Calculations on tetragonal ScCo$_{2}$Al (P4/mmm, No. 123) with r2SCAN yield an ε″ (interband, 3 eV) of 14 and an ε″ (interband, 5 eV) of 11.

Calculations on Sc4AuIn3 (P4/mmm) with r2SCAN yield an ε″ (interband, 3 eV) of 12 and an ε″ (interband, 5 eV) of 11.

Calculations on monoclinic La$_{2}$ScHfP$_{4}$ (P2/m, No. 10) with r2SCAN yield an ε″ (interband, 3 eV) of 10 and an ε″ (interband, 5 eV) of 9.0.

Calculations on orthorhombic Sc$_{3}$Zn$_{2}$Al (Cmmm, No. 65) with r2SCAN yield an ε″ (interband, 0.5 eV) of 21, an ε″ (interband, 0.75 eV) of 6.3, an ε″ (interband, 1 eV) of 10, an ε″ (interband, 1.25 eV) of 21, an ε″ (interband, 1.5 eV) of 28 and an ε″ (interband, 2 eV) of 22.

With r2SCAN, we obtain for tetragonal Sc$_{5}$Rh$_{4}$Ga (P4/mmm, No. 123) an ε″ (interband, 3 eV) of 8.6 and an ε″ (interband, 5 eV) of 12.

Calculations on monoclinic Hg$_{4}$Br (C2/m, No. 12) with r²SCAN+rVV10 yield an ε″ (interband, 0.5 eV) of 0.18, an ε″ (interband, 0.75 eV) of 1.6, an ε″ (interband, 1 eV) of 5.5, an ε″ (interband, 1.25 eV) of 9.5, an ε″ (interband, 1.5 eV) of 14 and an ε″ (interband, 2 eV) of 11.

With r2SCAN, we obtain for orthorhombic CaIrInSn (Amm2, No. 38) an ε″ (interband, 0.5 eV) of 51, an ε″ (interband, 0.75 eV) of 37, an ε″ (interband, 1 eV) of 20, an ε″ (interband, 1.25 eV) of 18, an ε″ (interband, 1.5 eV) of 18 and an ε″ (interband, 2 eV) of 13.

Calculations on orthorhombic Sc$_{2}$RhIrIn$_{4}$ (Amm2, No. 38) with r2SCAN yield an ε″ (interband, 3 eV) of 16 and an ε″ (interband, 5 eV) of 7.6.

Calculations on tetragonal ScRuRh$_{2}$B (P4/mmm, No. 123) with r2SCAN yield an ε″ (interband, 0.5 eV) of 26, an ε″ (interband, 0.75 eV) of 37, an ε″ (interband, 1 eV) of 22, an ε″ (interband, 1.25 eV) of 19, an ε″ (interband, 1.5 eV) of 14 and an ε″ (interband, 2 eV) of 22.

Calculations on Sc3Ru3As2P (P-62m) with r2SCAN yield an ε″ (interband, 3 eV) of 19 and an ε″ (interband, 5 eV) of 9.1.

Calculations on orthorhombic La$_{3}$WC$_{3}$ (Cmcm, No. 63) with r2SCAN yield an ε″ (interband, 3 eV) of 9.6 and an ε″ (interband, 5 eV) of 6.7.

With r2SCAN, we obtain for Y5Pd6 (Cmmm) an ε″ (interband, 3 eV) of 12 and an ε″ (interband, 5 eV) of 6.0.

With r2SCAN, we obtain for monoclinic Pt$_{8}$Al$_{2}$Si (C2/m, No. 12) an ε″ (interband, 0.5 eV) of 84, an ε″ (interband, 0.75 eV) of 55, an ε″ (interband, 1 eV) of 45, an ε″ (interband, 1.25 eV) of 36, an ε″ (interband, 1.5 eV) of 30 and an ε″ (interband, 2 eV) of 21.

Calculations on monoclinic Zr$_{2}$Pt$_{2}$Ga (C2/c, No. 15) with r2SCAN yield an ε″ (interband, 0.5 eV) of 62, an ε″ (interband, 0.75 eV) of 48, an ε″ (interband, 1 eV) of 44, an ε″ (interband, 1.25 eV) of 34, an ε″ (interband, 1.5 eV) of 30 and an ε″ (interband, 2 eV) of 19.

Calculations on tetragonal YPdAuSi$_{2}$ (I$\bar{4}$m2, No. 119) with r2SCAN yield an ε″ (interband, 3 eV) of 13 and an ε″ (interband, 5 eV) of 8.1.

With r2SCAN, we obtain for orthorhombic ordered ScSb$_{0.75}$P$_{0.25}$ (Cmmm, No. 65) an ε″ (interband, 0.5 eV) of 7.5, an ε″ (interband, 0.75 eV) of 7.0, an ε″ (interband, 1 eV) of 14, an ε″ (interband, 1.25 eV) of 17, an ε″ (interband, 1.5 eV) of 16 and an ε″ (interband, 2 eV) of 12.

With r2SCAN, we obtain for Mg2In3Ga4 (P-1) an ε″ (interband, 0.5 eV) of 172, an ε″ (interband, 0.75 eV) of 111, an ε″ (interband, 1 eV) of 75, an ε″ (interband, 1.25 eV) of 62, an ε″ (interband, 1.5 eV) of 51 and an ε″ (interband, 2 eV) of 30.

Calculations on cubic Sr$_{2}$HoReO$_{6}$ (Fm$\bar{3}$m, No. 225) with r2SCAN yield an ε″ (interband, 0.5 eV) of 1.1, an ε″ (interband, 0.75 eV) of 0.25, an ε″ (interband, 1 eV) of 0.08, an ε″ (interband, 1.25 eV) of 0.01, an ε″ (interband, 1.5 eV) of 0.00 and an ε″ (interband, 2 eV) of 0.00.

With r2SCAN, we obtain for monoclinic Ca$_{3}$YHf$_{2}$As$_{6}$ (C2/m, No. 12) an ε″ (interband, 0.5 eV) of 13, an ε″ (interband, 0.75 eV) of 12, an ε″ (interband, 1 eV) of 6.3, an ε″ (interband, 1.25 eV) of 7.6, an ε″ (interband, 1.5 eV) of 14 and an ε″ (interband, 2 eV) of 12.

With r2SCAN, we obtain for BaAg3Sn (Imma) an ε″ (interband, 3 eV) of 6.9 and an ε″ (interband, 5 eV) of 4.5.

With r2SCAN, we obtain for hexagonal Sc$_{6}$FeIn$_{2}$ (P$\bar{6}$2m, No. 189) an ε″ (interband, 3 eV) of 11 and an ε″ (interband, 5 eV) of 5.5.

With r2SCAN, we obtain for orthorhombic TiW$_{5}$ (Cmmm, No. 65) an ε″ (interband, 0.5 eV) of 52, an ε″ (interband, 0.75 eV) of 63, an ε″ (interband, 1 eV) of 44, an ε″ (interband, 1.25 eV) of 39, an ε″ (interband, 1.5 eV) of 32 and an ε″ (interband, 2 eV) of 24.

With r2SCAN, we obtain for orthorhombic Mg$_{6}$ZnGa (Amm2, No. 38) an ε″ (interband, 0.5 eV) of 166, an ε″ (interband, 0.75 eV) of 109, an ε″ (interband, 1 eV) of 76, an ε″ (interband, 1.25 eV) of 58, an ε″ (interband, 1.5 eV) of 36 and an ε″ (interband, 2 eV) of 17.

With r2SCAN, we obtain for hexagonal RhZn$_{2}$Al$_{6}$ (P$\bar{6}$2m, No. 189) an ε″ (interband, 0.5 eV) of 61, an ε″ (interband, 0.75 eV) of 43, an ε″ (interband, 1 eV) of 35, an ε″ (interband, 1.25 eV) of 41, an ε″ (interband, 1.5 eV) of 37 and an ε″ (interband, 2 eV) of 39.

With r2SCAN, we obtain for tetragonal Ag$_{8}$Zn (I4/mmm, No. 139) an ε″ (interband, 3 eV) of 0.84 and an ε″ (interband, 5 eV) of 4.0.

Calculations on MgPd6In8 (R-3) with r2SCAN yield an ε″ (interband, 0.5 eV) of 43, an ε″ (interband, 0.75 eV) of 22, an ε″ (interband, 1 eV) of 18, an ε″ (interband, 1.25 eV) of 13, an ε″ (interband, 1.5 eV) of 14 and an ε″ (interband, 2 eV) of 19.

Calculations on Ti6BeSb2 (P-62m) with r2SCAN yield an ε″ (interband, 0.5 eV) of 36, an ε″ (interband, 0.75 eV) of 46, an ε″ (interband, 1 eV) of 39, an ε″ (interband, 1.25 eV) of 28, an ε″ (interband, 1.5 eV) of 28 and an ε″ (interband, 2 eV) of 19.

Calculations on Cr6MnFe (P4/mmm) with r2SCAN yield an ε″ (interband, 3 eV) of 24 and an ε″ (interband, 5 eV) of 12.

With r2SCAN, we obtain for orthorhombic Ba$_{2}$Pd$_{8}$As (Amm2, No. 38) an ε″ (interband, 3 eV) of 10 and an ε″ (interband, 5 eV) of 4.8.

With r²SCAN+rVV10, we obtain for PaHSeBr (R3m) an ε″ (interband, 3 eV) of 3.7 and an ε″ (interband, 5 eV) of 3.7.

Calculations on orthorhombic V$_{3}$WIr$_{4}$ (Cmmm, No. 65) with r2SCAN yield an ε″ (interband, 3 eV) of 29 and an ε″ (interband, 5 eV) of 12.

Calculations on orthorhombic W$_{6}$Mo$_{2}$Cr (Fmmm, No. 69) with r2SCAN yield an ε″ (interband, 3 eV) of 22 and an ε″ (interband, 5 eV) of 23.